Zr2Sb (space group I4/mmm), (100) surface, 6.1 Å film by r2SCAN meta-GGA -> surface energy γ 1.59 J/m²
InAl4As4Sb (space group R3m, rhombohedral), (11-20) facet, 8.3 Å film by r2SCAN meta-GGA -> surface energy γ 0.68 J/m²
IrPt8 (space group I4/mmm, tetragonal), (001) facet, 7.8 Å film by GGA-PBEsol -> surface energy γ 2.29 J/m²
LaZrTe3 (space group C2/m), (110) surface, 7.8 Å film by GGA-PBEsol -> surface energy γ 0.62 J/m²
ScFeC2 (space group P4/nmm, tetragonal), (100) facet, 6.6 Å film by GGA-PBEsol -> surface energy γ 2.40 J/m²
Ba2CaF6 (space group Immm), (010) surface, 8.9 Å film by optB88-vdW (remark: doubtful: it includes the strain energy of another functional's geometry) -> surface energy γ 1.63 J/m²
Ag3Sn (space group P63/mmc), (0001) surface, 7.1 Å film by r2SCAN meta-GGA -> surface energy γ 0.72 J/m²
MgZn2SSe2 (space group P3m1, trigonal), (11-20) facet, 4.0 Å film by PET-MAD-S 1.6 (machine-learned potential) -> surface energy γ 0.38 J/m²
InBiTe2 (space group R-3m), (11-20) surface, 6.7 Å film by GGA-PBEsol -> surface energy γ 0.44 J/m²
TiVN (space group P2_1/c, monoclinic), (100) facet, 10.0 Å film by MS-B86bl (remark: doubtful: it includes the strain energy of another functional's geometry) -> surface energy γ 2.86 J/m²
Pt8Al (space group I4/mmm, tetragonal), (100) facet, 4.1 Å film by r2SCAN meta-GGA -> surface energy γ 2.30 J/m²
CaPdBN (space group P4/nmm), (100) surface, 9.3 Å film by PET-MAD-S 1.6 (machine-learned potential) -> surface energy γ 1.33 J/m²
MgNi4Ga3 (space group R-3m), (10-10) surface, 5.9 Å film by r2SCAN meta-GGA -> surface energy γ 1.65 J/m²
Zr3Co2Cu3 (space group P-62m, hexagonal), (10-10) facet, 11.3 Å film by HSE06 hybrid DFT (remark: doubtful: it includes the strain energy of another functional's geometry) -> surface energy γ 2.15 J/m²
K2CuVS4 (space group Fddd), (100) surface, 5.3 Å film by r2SCAN+rVV10 (remark: doubtful: it includes the strain energy of another functional's geometry) -> surface energy γ 0.97 J/m²
BaSr (space group I4_1/amd, tetragonal), (110) facet, 10.1 Å film by WC -> surface energy γ 0.59 J/m²
VGeO4 (space group I4_1md, tetragonal), (110) facet, 6.6 Å film by CHGNet 0.3.0 (machine-learned potential) -> surface energy γ 0.51 J/m²
HfFeGe (space group P4/nmm, tetragonal), (001) facet, 12.4 Å film by r2SCAN-L (remark: doubtful: it includes the strain energy of another functional's geometry) -> surface energy γ 1.13 J/m²
Ba4AsBr5 (space group Immm, orthorhombic), (100) facet, 9.7 Å film by r2SCAN+rVV10 -> surface energy γ 0.51 J/m²
V8Ni (space group I4/mmm), (100) surface, 4.3 Å film by GGA-PBEsol (remark: doubtful: the cells may be in different spin or electronic states, so their differences needn't come from the stated change) -> surface energy γ 3.16 J/m²
disilicon carbide (space group I-4m2, tetragonal), (100) facet, 9.7 Å film by GGA-PBEsol -> surface energy γ 1.40 J/m²
manganese aluminum (space group Pm-3m, cubic), (110) facet, 18.5 Å film by GGA-PBEsol -> surface energy γ 1.99 J/m²
Pb4SnSSe4 (space group C2/m), (110) surface, 8.1 Å film by GGA-PBEsol -> surface energy γ 0.44 J/m²
WIrO4 (space group Cmmm, orthorhombic), (010) facet, 10.0 Å film by GGA-PBEsol -> surface energy γ 1.10 J/m²